According to HSE06, CaS2 [C2/c] has a mean distance from the S site to its first shell of neighbours of 2.096 Å.

According to PBEsol, CoTi2S4 [C2/m] has a mean distance from the S site to its first shell of neighbours of 2.370 Å.

According to HSE06+D3, BiSbS3 [C2/m] has a mean distance from the S site to its first shell of neighbours of 2.761 Å.

At the r2SCAN level, ZrV2S4 [Cm] shows a mean distance from the S site to its first shell of neighbours of 2.534 Å.

At the r2SCAN+D3(BJ) level, BiIn5S9 [Cm] shows a mean distance from the S site to its first shell of neighbours of 2.708 Å.

According to HSE06, ZnPbMg2S4 [Pm] has a mean distance from the S site to its first shell of neighbours of 2.511 Å.

According to r2SCAN, ZnCd3Mg2S6 [P2/m] has a mean distance from the S site to its first shell of neighbours of 2.654 Å.

According to r2SCAN, ordered Na0.5Li0.5RuS3 [C2] has a mean distance from the S site to its first shell of neighbours of 2.421 Å.